Simulation summary

Q: What does SevenNet-0 (machine-learned potential) give for MnRuSn4 in I422, #97?
A: The ΔEf is -0.12 eV per atom.